Computed values

Q: What does r2SCAN+rVV10 give for YCu₅(112̄1) [P6/mmm] deposited on BeAl₂O₄(010) [Pnma]?
A: The shortest interfacial contact distance is 2.00 Å and the interface dipole (ID) is 0.238 eV.

Task: estimate the r2SCAN+rVV10 result for Fm-3m Pd(100) on I4/mmm Ba4As2O(001).
Answer: shortest interfacial contact distance 2.44 Å and interface dipole (ID) 2.75 eV

Task: estimate the r2SCAN+rVV10 result for YH₂(111) [Fm3̄m] deposited on Bi₂Te₃(0001) [R3̄m].
Answer: shortest interfacial contact distance 2.94 Å and interface dipole (ID) -2.11 eV

Q: What does r2SCAN+rVV10 give for Ti₅Si₃(0001) [P6₃/mcm] deposited on C(111) [Fd3̄m]?
A: The shortest interfacial contact distance is 2.01 Å.

Q: What does r2SCAN+rVV10 give for Pt(111) [Fm3̄m] deposited on Ca₃V₂O₈(201) [C2/m]?
A: The shortest interfacial contact distance is 2.04 Å and the interface dipole (ID) is 1.17 eV.

Q: What does r2SCAN+rVV10 give for Pt(111) [Fm3̄m] deposited on AgGaTe₂(101) [I4̄2d]?
A: The shortest interfacial contact distance is 2.38 Å and the interface dipole (ID) is 0.997 eV.

Task: estimate the r2SCAN+rVV10 result for Ni(111) [Fm3̄m] deposited on La₂O₃(0001) [P3̄m1].
Answer: shortest interfacial contact distance 2.12 Å and interface dipole (ID) 2.13 eV

Q: What does r2SCAN+rVV10 give for Mo₃Ga(100) [Pm3̄n] deposited on Ba₂OTe(001) [P4/nmm]?
A: The shortest interfacial contact distance is 3.01 Å and the interface dipole (ID) is 2.35 eV.

Q: What does r2SCAN+rVV10 give for R-3m Bi(0001) on P-3c1 Mg4Ta2O9(0001)?
A: The shortest interfacial contact distance is 3.11 Å and the interface dipole (ID) is 0.218 eV.

Q: What does r2SCAN+rVV10 give for Au(111) [Fm3̄m] deposited on ThS₂(001) [Pnma]?
A: The shortest interfacial contact distance is 2.50 Å and the interface dipole (ID) is 0.835 eV.

Q: What does r2SCAN+rVV10 give for P63/mmc AuSn(10-11) on I4/mmm Sr4P2O(001)?
A: The shortest interfacial contact distance is 2.38 Å and the interface dipole (ID) is 1.97 eV.

Task: estimate the r2SCAN+rVV10 result for Ti₂AlN(0001) [P6₃/mmc] deposited on CdSe(0001)B [P6₃mc], lattice match 2.
Answer: shortest interfacial contact distance 2.54 Å and interface dipole (ID) -0.0857 eV

Task: estimate the r2SCAN+rVV10 result for P42/mnm CoGa3(001) on F-43m CdS(110).
Answer: shortest interfacial contact distance 2.22 Å and interface dipole (ID) 0.206 eV

Q: What does r2SCAN+rVV10 give for W(110) [Im3̄m] deposited on AlGa₃N₄(010) [Cm] [wurtzite (11-20)]?
A: The shortest interfacial contact distance is 2.04 Å and the interface dipole (ID) is 0.742 eV.

Q: What does r2SCAN+rVV10 give for Fm-3m Ac(100) on P-4m2 Ga2AsP(001) [zincblende (100)], fit 3?
A: The shortest interfacial contact distance is 3.12 Å and the interface dipole (ID) is -1.73 eV.

Task: estimate the r2SCAN+rVV10 result for ScSi(010) [Cmcm] deposited on Bi₂O₃(101̄) [P2₁/c].
Answer: shortest interfacial contact distance 1.89 Å and interface dipole (ID) -0.761 eV